DFT results

When fluorine at an interstitial site complexed with a substitutional arsenic atom in diamond cubic Si (total spin moment of 0 μB in the +2 charge state and 1 μB in the +1 charge state) is calculated with r²SCAN (remark: one charge is never the lowest (negative U); the pair isn't bound at some charges; from an extrapolated curve; such values missed their lab check), the relaxation energy in charge state +1, from the equilibrium geometry of charge state +2 is 0.08 eV and the SHR in charge state +1, from the geometry of charge state +2 is 4.8.
When an oxygen-site vacancy complexed with fluorine substituting for oxygen in theta-Al2O3 (charge 0, spin 1/2, on the O site with 3 Al at a mean 1.83 Å and the O site with 3 Al at a mean 1.79 Å, about C1 symmetry, nucleus: Al with 2 O at 1.82 to 1.85 Å and 1 Al at 2.46 Å, with the most spin) is calculated with HSE (remark: the isotropic part lacks core polarization), the ²⁷Al principal hyperfine constant Aii (smallest in magnitude) is -19.0 MHz, the principal ²⁷Al hyperfine coupling of second-largest magnitude is -20.6 MHz and the ²⁷Al principal hyperfine constant Aii (largest in magnitude) is 80.9 MHz.
We ran r2SCAN+rVV10 on rutile-phase TiO2 containing 2 In and 1 W in place of Ti atoms per 16 formula units (lowest-energy configuration found, zero stress, space group P1) (remark: not checked against measurements; the rutile cell can't hold a distortion that may lower it) and found that its computed VBM–CBM gap is 2.24 eV.
We ran RPBE//rev-vdW-DF2 on IrF6(ads) → IrF5(ads) + F(ads) on Ir(211) at an O precoverage of 7.3 nm⁻² (1.09 nm² surface supercell) (remark: the layer rearranges into a higher form than its reference, and a lower one may exist) and found that its reaction barrier measured from the adsorbed reactant is 1.01 eV.
When RuF4 on Al-terminated RuAl(100) with 7.4 C atoms per nm² preadsorbed (1.07 nm² surface supercell) is calculated with rev-vdW-DF2 (remark: this method missed its lab check on clean surfaces; the surface itself rearranges; the layer rearranges into a lower form than its reference; the search may have missed a lower arrangement of the layer), the adsorption energy, with more negative values meaning stronger binding is -7.97 eV and the shift in adsorption energy vs. the clean surface (positive if weaker) is 0.42 eV.
We ran r2SCAN+rVV10 on rescaled r2SCAN geometries on O bound to the V vacancy in V2AlC (P6_3/mmc) (remark: not checked against measurements) and found that its base-10 logarithm of the number of vacancies per host atom needed to bind half of the oxygen atoms at 100 °C is -5.7, its base-10 logarithm of the number of vacancies per host atom needed to bind half of the oxygen atoms at 400 °C is -3.4 and its base-10 logarithm of the number of vacancies per host atom needed to bind half of the oxygen atoms at 800 °C is -2.4.
When the etch step (*Ge)(*GeH)2Ge(CH3) + H2O(g) → (*Ge)(*GeH)Ge(CH3)(OH) + *GeH2 (H2O breaking the Ge-Ge chain bond) on Ge(110), with one H on each top Ge atom (1.36 nm² cell) is calculated with r2SCAN+rVV10 (remark: the saddle covers only part of the step), the Δμ⊥ per cell (initial surface → TS, outward positive) is -0.01 e Å, the transition-state Hirshfeld charge of the reacting oxygen atom is -0.19 e and the transition-state Hirshfeld charge of the reacting hydrogen atom is 0.03 e.
We ran rev-vdW-DF2 on P (Cmce) (A17 type, a < c < b, [001] tensile loading with all other stress components relaxed) and found that its Cauchy stress at 15% tensile strain is 5.35 GPa, its Cauchy stress at 17.5% tensile strain is 5.93 GPa, its Cauchy stress at 20% tensile strain is 6.45 GPa, its Cauchy stress at 22.5% tensile strain is 6.82 GPa, its Cauchy stress at 25% tensile strain is 7.09 GPa and its Cauchy stress at 27.5% tensile strain is 7.32 GPa.
We ran r2SCAN with HSE06 band edges on niobium substituting for magnesium in rutile MgF2 (remark: an unsure finite-size correction) and found that its zero-phonon line for electron capture in charge state +2 is 5.34 eV, its Franck–Condon shift for electron capture at charge +2 is 1.71 eV, its mean phonon energy of the q → q − 1 electron-capture transition with q = +2 is 70 meV, its lower bound on the Huang–Rhys factor S for electron capture in charge state +2 is 24.4, its classical ΔEb for nonradiative electron capture at charge +2 is 1.92 eV and its emission linewidth at 300 K for electron capture by the +2 charge state is 0.87 eV.
We ran r2SCAN ΔSCF on r2SCAN+rVV10 geometries on a surface W atom (bonded to 10 W, and to 2 Cl of the adsorbate; 0.1 Å above the adsorbate-free surface's top heavy atom) beside reacted PCl3 (split into P (on W) and 3 × Cl (on W)) on pristine tungsten (110) substrate (coverage = 0.88/nm2) (remark: its lab check passed, but had no case like this; other products may be lower) and found that its BE(W 4f7/2) relative to the Fermi edge with single-line experimental calibration is 31.40 eV, its W 4f7/2 core-level shift with respect to the substrate line is 0.00 eV, its ΔBE_initial(W 4f7/2) vs. substrate peak is 0.24 eV and its W 4f7/2 XPS shift due to final-state effects, measured from the substrate's own peak is -0.24 eV.
When a Cl atom (bonded to Ta; Cl-Ta 2.33 Å) of intact adsorbed TaCl5 on bare monoclinic-phase HfO2 (001) substrate (coverage = 0.95/nm2) is calculated with r2SCAN on r2SCAN+rVV10 geometries (remark: the surface is metastable, as it has a lower form; at best metastable, as a reacted form is lower), the ground-state Bader charge of Cl is -0.54 e, the Bader charge of Cl with the core hole (hole charge included) is 0.07 e and the adsorbate Bader electron gain in the core-hole state (overstates charge transfer) is 0.20.
We ran ωB97M-V//r2SCAN+rVV10 on the reaction O-H* + InMe3 → O-InMe2* + CH4 (first ligand exchange) on α-quartz SiO2(10-10) with 7.6 vicinal silanols per nm² (1.31 nm² cell) (remark: not checked against measurements) and found that its binding energy before reaction (negative if bound) is -0.78 eV, its E(separated products) − E(separated reactants) is -2.07 eV, its reaction energy from separated reactants to adsorbed products, before desorption is -2.26 eV and its energy needed to release the adsorbed product into the gas phase is 0.20 eV.
When an ordered monolayer of the phosphonic acid C8H19O3P (R-PO(OH)2 → RPO3* + H2, R = octyl) on pristine (111) facet of Pt is calculated with optB88-vdW on rev-vdW-DF2 geometries (remark: not checked against measurements; a small difference, which magnifies errors), the ΔE per added molecule (3.75 → 4.28 molecules/nm², ΔE < 0 favorable) is -1.1 eV and the ΔE per added molecule (4.28 → 5.00 molecules/nm², ΔE < 0 favorable) is -0.5 eV.
When the recoil ejection of OH from the surface of GaN(10-10) with a single OH on each outermost Ga and a single H on each outermost N (center-of-mass impulse on OH along the outward normal, with its O atom 0.48 Å below the highest atom and 1 O-Ga bond to the substrate, cell area 0.99 nm², T = 0 K) is calculated with r²SCAN, the r(O–Ga) of the bond to the substrate prior to the kick is 1.83 Å, the O-H bond distance internal to the group, pre-kick is 0.97 Å, the initial net Bader charge of the group is -0.66 e, the QTAIM charge of the kicked O atom prior to the kick is -1.31 e and the average QTAIM charge of the Ga atoms directly bonded to it before the impulse is 1.69 e.
When the reaction Co(iPr-dad)2* → Co(CH3CH(CH3)NCHCNCH(CH3)CH3)(iPr-dad)* + H* on Si-terminated CoSi2(111) precovered with 2.0 N(CH3)2 per nm² (1.49 nm² cell, iPr-dad: 1,4-diisopropyl-1,4-diazabutadiene) is calculated with optB88-vdW//rev-vdW-DF2 (remark: the same calculation in rev-vdW-DF2 missed its lab check on clean surfaces' barriers; the barrier may be too high, as the path starts above the reactants' lowest state; any barrier to entering the layer is left out), the transition-state energy relative to the gas-phase reactant is -0.53 eV.
We ran PBE0-D3(BJ)/SMD//B3LYP-D4 on the cleavage of the Si–O bond by H3PO4 in water for the Si(OH)F2-OSiH3 cluster model of SiO2 (microsolvated by 4 extra waters, 1 mol/L etchant, associative route) (remark: this method missed its lab check) and found that its relative Gibbs energy of the pre-reactive complex (25 °C, separated reactants as zero) is 7.9 kJ/mol, its Gibbs energy of activation Δ‡G for TS1 measured from the isolated reactants (formation of the Si-O bond, 25 °C) is 33.3 kJ/mol, its ΔG(INT1, adduct) at 25 °C relative to separated reactants is 13.2 kJ/mol, its G_rel of intermediate 2 (adduct, 25 °C, reference: reactants at infinite separation) is 38.0 kJ/mol, its ΔG(separated reactants → Si-O cleavage TS3) at 25 °C is 49.3 kJ/mol and its relative Gibbs energy of the post-reaction complex (25 °C, separated reactants as zero) is 25.6 kJ/mol.